Calculated properties

We ran LAK on r2SCAN geometries on an O atom (bonded to 2 In, 1 Ga and 1 Zn at 1.85 to 2.40 Å) in amorphous phase of InGaZnO4 (270 K/ps quench) (pristine, quenched model 8) (remark: such values missed their lab check; a learned potential made the glass; the sign means little, as η is near 1) and found that its ¹⁷O NMR quadrupolar coupling parameter C_Q is -3.49 MHz.